r²SCAN on HSE06 geometries predicts that the C_O–Zn_Al pair in α-alumina in R-3c, no. 167 (charge -1, spin 1, about C1 symmetry) (remark: such values missed their lab check; not corrected for spin contamination) has an axial ZFS DSS from the spin-spin interaction alone of 20918 MHz and a magnitude of the zero-field splitting parameter E (spin-spin contribution only) of 244 MHz.

PBEsol on HSE06 geometries predicts that the Mg_Si–Sc_Si pair in 4H-silicon carbide (4H polytype, charge -1, spin 1, on the hexagonal site of Si and the quasi-cubic site of Si, about C1 symmetry) (remark: such values missed their lab check; the ground state is unsure; not corrected for spin contamination) has an axial ZFS DSS from the spin-spin interaction alone of -966 MHz and a magnitude of the zero-field splitting parameter E (spin-spin contribution only) of 161 MHz.

DD-PBE0 on HSE06 geometries gives the Al_C–V_C pair in diamond (carbon) (charge -1, spin 1, about D3d symmetry) (remark: such values missed their lab check; not corrected for spin contamination) an axial ZFS DSS from the spin-spin interaction alone of 931 MHz and a magnitude of the zero-field splitting parameter E (spin-spin contribution only) of 0.00 MHz.